When Ru(cyclo[C(CHCH3)CHCHCHCH])(EtCp) adsorbed on Al-terminated RuAl(100) is calculated with rev-vdW-DF2 (remark: a bond is so stretched that an adsorbate may be little more than its pieces), the closest Ru(ads)–Al(surf) contact is 2.58 Å, the shortest bond from adsorbate Ru to surface Ru is 3.12 Å, the closest C(ads)–Al(surf) contact is 2.17 Å, the length of the longest C-C bond within the adsorbed species is 1.54 Å and the largest Ru-C bond length inside the adsorbate is 2.30 Å.
We ran PBE0-D3(BJ)//ωB97X-D3(BJ) on the gas-phase dissociative electron attachment e⁻ + Ir(thd) → Ir + thd⁻ (thd: 2,2,6,6-tetramethyl-3,5-heptanedionato) (remark: not checked against measurements; includes a large, rough spin-orbit shift) and found that its thermodynamic threshold (T = 0 K) is 0.47 eV.
We ran HSE06 (relaxed in HSE06) on a substitutional fluorine impurity (F_O) in an amorphous oxide of In and Zn in the atomic ratio 1:1 (O site with d(O–Zn) = 1.95, 2.08 Å and d(O–In) = 2.07, 2.14 Å in the defect-free cell, ε$_F$ at CBM, μ = ½E(F$_2$) and ½E(O$_2$)) (remark: a learned potential made the glass; not checked against measurements; one site in one model) and found that its formation energy of the defect in the +1 charge state is -1.12 eV.
When a rutile TiO$_2$ supercell (8 formula units) with 1 Sn substituting for Ti (at zero stress) is calculated with HSE06 on r2SCAN+rVV10 geometries (remark: not checked against measurements), the total energy referenced to 0.875 rutile-phase TiO$_2$ plus 0.125 rutile-phase SnO$_2$ is 38.3 meV per formula unit.
We ran r2SCAN+rVV10//rev-vdW-DF2 on the reaction Mo(NH2)(Cp)* + H* → Mo(NH2)* + CpH* on Mo/N-terminated β-Mo2N(001) (remark: the same calculation in rev-vdW-DF2 missed its lab check; only an estimate, as no saddle converged) and found that its activation energy relative to the separately adsorbed reactants is 2.33 eV.
We ran DFT-r2SCAN on AlN in the NaCl (B1) structure containing 6.25% zinc and 2.08% molybdenum on the metal sites (zero stress, one Al$_{44}$Zn$_3$MoN$_{48}$ special quasirandom structure (SQS)) (remark: not checked against measurements) and found that its a lattice parameter is 4.067 Å.
When the reaction Si-O + H2O → Si-OH + H-O of one molecule with one Si-O bond in Si$_2$N$_2$O in non-crystalline form (r(Si–O) = 1.67 Å, θ(Si–O–Si) = 89°, one bond selected for low E$_{product}$, attacked Si CN = 2 (O) + 2 (N), leaving O CN = 2 (Si)) is calculated with r2SCAN+rVV10 (remark: this method missed its lab check on reaction energies; a learned potential made the glass; other bonds change too), the Gibbs free energy of reaction at 25 °C with each gas at 1 bar is -0.35 eV, the Gibbs free energy of reaction at 400 °C with each gas at 1 bar is 0.28 eV and the Gibbs free energy of reaction at 900 °C with each gas at 1 bar is 1.07 eV.
We ran DFT-HSE06 on an interstitial phosphorus atom in C-type dysprosium(III) oxide (remark: a lower state may be missing; an unsure finite-size correction; the host's gap may be too narrow; this method missed its lab check; 4f levels left out) and found that its (3+/5+) level relative to the valence band maximum is 2.07 eV and its (3+/5+) level's depth below the conduction band minimum is 3.40 eV.
We ran r2SCAN+rVV10 on a freestanding (011)-oriented HfO$_2$ thin film 4 cation layers thick, cut from the ferroelectric orthorhombic Pca2_1 phase (c as the polar axis, unpassivated) (remark: not checked against measurements; it may have no barrier to the lower form; only metastable; the k-mesh can miss a band edge) and found that its IP of the P+ surface is 5.76 eV, its E$_{vac}$ − E$_{VBM}$ at the negative polar surface is 6.44 eV, its electron affinity of the positive polar surface is 1.73 eV, its E$_{vac}$ − E$_{CBM}$ at the negative polar face is 2.41 eV and its theoretical energy band gap (counting any surface states) is 4.03 eV.
When the first intermediate in the aqueous cleavage of the Si-O bond of Si(OSiH3)3-OSiH3 (a cluster model of SiO2) by HF with H3O⁺ (3 further explicit waters, etchant at 1 mol/L, its parts already together, associative path; at this point: adduct) is calculated with ωB97M-V/SMD//B3LYP-D4, the Si–O(leaving group) Wiberg bond index is 0.51, the charge of the central Si in Knizia's intrinsic atomic orbital scheme is 1.89 e, the partial charge on the leaving oxygen from intrinsic atomic orbital analysis is -0.96 e and the Si-F WBO (newly formed bond) is 0.46.
When a Zn atom (bonded to 4 O; 3.79 Å from the defect) at an O vacancy holding one H (charge -1; as H on metal; the missing O was bonded to 1 In, 1 Ga and 2 Zn; nearest metals Ga at 1.9 Å, Zn at 2.0 Å, Zn at 2.3 Å, In at 2.9 Å and Zn at 3.5 Å) in a-In–Ga–Zn–O with cation ratio In:Ga:Zn = 1:3:6 is calculated with LAK on r2SCAN geometries (remark: such values missed their lab check; a learned potential made the glass; it may ionize in a larger cell; metals trap two of the electrons, and in HSE06 such forms are almost never as stable as charge +1; the sign means little, as η is near 1), the ⁶⁷Zn NQCC (C_Q) is -19.3 MHz.
We ran CCSD(T)//ωB97X-D3(BJ) on the gas-phase bond fission of AsBr3 yielding AsBr2 + Br (remark: not checked against measurements) and found that its BDE(0 K) is 2.48 eV.
When cleavage of the GaO–O bond in gas-phase GaO$_2$ is calculated with B2GP-PLYP-D3(BJ)//ωB97X-D3(BJ) (remark: not checked against measurements), the BDE(0 K) is 3.18 eV.
When the reaction Co(tmeda)Cl2* + SiI3* → Co(tmeda)Cl* + SiClI3* on Co/Si-terminated CoSi(100) (tmeda: tetramethylethylenediamine) is calculated with harmonic transition-state theory on RPBE//rev-vdW-DF2 (remark: close to its periodic image, so may depend on the cell's size; the barrier may be too low, as DFT didn't follow the whole path; the barrier may be far too high, as the path may not begin at the reactant's lowest pose), the base-10 logarithm of the per-site forward rate constant in s⁻¹ at 200 °C and unit coverages is -1.7, the base-10 logarithm of the per-site forward rate constant in s⁻¹ at 300 °C and unit coverages is 1.1 and the base-10 logarithm of the per-site forward rate constant in s⁻¹ at 400 °C and unit coverages is 3.0.
When the reaction O-SiH3* + N2H4 → O-SiH2(NHNH2)* + H2 (co-reactant's ligand exchange; following O-H* + SiH3(NiPr2) → O-SiH3* + HNiPr2; the grafted Si is bonded to one O of the surface) on α-cristobalite SiO$_2$(101) terminated by 4.9 non-geminal single silanol groups per nm² (A = 1.63 nm² per surface cell) is calculated with transition-state theory on rev-vdW-DF2//r2SCAN+rVV10 (remark: r2SCAN+rVV10 missed its lab check on barriers; a higher saddle may lie on the way), the log10 r (r in s⁻¹ per free site), from the gas phase at 1 Torr and 100 °C is -5.6, the log10 r (r in s⁻¹ per free site), from the gas phase at 1 Torr and 200 °C is -4.4, the log10 r (r in s⁻¹ per free site), from the gas phase at 1 Torr and 300 °C is -3.6, the log10 r (r in s⁻¹ per free site), from the gas phase at 1 Torr and 400 °C is -3.0, the log10 of the rate constant in s⁻¹ from the adsorbed state at 100 °C is -5.1 and the log10 of the rate constant in s⁻¹ from the adsorbed state at 200 °C is -1.6.
We ran DFT-PBEsol on monoclinic (P21/c) Hf0.5Zr0.5O2 with Gd on 6.25% of the cation sites and compensating vacancies on 1.56% of the O sites (clamped to the polar phase's (001) plane at +1% biaxial strain, in its own lowest orientation, one quasi-random Hf15Zr15Gd2O63 cell) (remark: not checked against measurements) and found that its orientationally averaged static dielectric constant, clamped cell is 19.8, its static permittivity normal to the film at fixed strain, with its long axis along the film's normal and its twofold axis in the film's plane is 16.7, its direction-averaged optical permittivity is 5.07, its smallest principal component of the clamped static dielectric tensor is 16.4, its intermediate principal value of the clamped static dielectric tensor is 21.2 and its greatest principal value of the static relative permittivity tensor at zero strain change is 21.7.
When off-center H on the Si site in orthorhombic titanium disilicide (Cmcm, no. 63) (Si site, Wyckoff 4c, nearest neighbor Si, d$_{NN}$ = 2.38 Å) is calculated with LAK + defect scattering theory (remark: not checked against measurements), the direction-averaged residual resistivity per atomic percent in the dilute limit is 28.3 μΩ cm per at.%.
When a C atom (bonded to 2 H, C and Si) of gaseous trimethoxy(propyl)silane (Si(nPr)(OMe)3) (isolated molecule) is calculated with r2SCAN ΔSCF on r2SCAN+rVV10 geometries, the C 1s ionization potential (IP, relative to vacuum, aligned to one experimental line) is 289.78 eV, the C 1s CLS relative to C coordinated to 4 H in an isolated CH$_4$ molecule is -1.06 eV, the initial-state contribution to the C 1s core-level shift relative to C bonded to 4 H in gas-phase CH$_4$ is 0.03 eV and the C 1s BE shift due to final-state effects, referenced to C with 4 bonded H neighbors in CH$_4$ vapor is -1.09 eV.
We ran harmonic transition-state theory on r2SCAN+rVV10//rev-vdW-DF2 on the reaction TaNI* → TaI* + N* on N-terminated ε-TaN(10-11) (remark: the same calculation in rev-vdW-DF2 missed its lab check on barriers; the saddle has no imaginary mode on a rigid slab) and found that its log10 of the forward rate constant in s⁻¹ at 200 °C is -3.3, its log10 of the forward rate constant in s⁻¹ at 300 °C is -0.5, its log10 of the forward rate constant in s⁻¹ at 400 °C is 1.5 and its log10 of the backward rate constant in site⁻¹ s⁻¹ at 300 °C and unit coverages is 8.2.
When the gas-phase reaction HfCpCl3 + Si(OCH3)(OSiH3)3 → Hf(OSi(OSiH3)3)Cl3 + cyclo[CH(CH3)CHCHCHCH] (second reactant: a molecular model of a methoxy group; surface modeled: silica) is calculated with PW6B95-D3(BJ)//ωB97X-D3(BJ) (remark: not checked against measurements), the enthalpy of reaction at 298 K is -41.4 kJ/mol.
We ran ωB97M-V//ωB97X-D3(BJ) on gaseous In(tBu)3 (name: tris(tert-butyl)indium) (remark: not checked against measurements) and found that its vertical ionization energy is 7.58 eV, its adiabatic ionization energy is 6.81 eV, its EA (adiabatic) is 0.67 eV and its vertical detachment energy (VDE) of the anion is 1.24 eV.
We ran optB88-vdW//rev-vdW-DF2 on Ni(CH2CHCH2) adsorbed on Ni(111) (remark: the same calculation in rev-vdW-DF2 missed its lab check) and found that its E$_{form}$ (ref. Ni(s), CH$_4$(g), H$_2$(g)) is 2.98 eV.
When the reaction CN* → C* + N* on Si-terminated PtSi(011) (axes b < a < c) is calculated with rev-vdW-DF2 (remark: not checked against measurements; the surface itself rearranges), the Δ$_r$E for separately adsorbed species is 2.64 eV.
When the polar Pca2₁ phase of HfO$_2$ with 12.5 cat.% Ta and N on 6.25% of anion sites (stress-free, one Hf$_{28}$Ta$_4$O$_{60}$N$_4$ SQS, homogeneous ferroelectric reversal, oxygen shifting across the cation planes via the Pbcm phase) is calculated with DFT-PBEsol (remark: the same calculation in r2SCAN+rVV10 missed its lab check; real films switch at far lower fields), the forward-switching intrinsic E$_c$, from the steepest gradient of the energy–polarization path is 17.5 MV/cm and the ideal coercive field from the steepest point of the switching energy profile, backward is 18.0 MV/cm.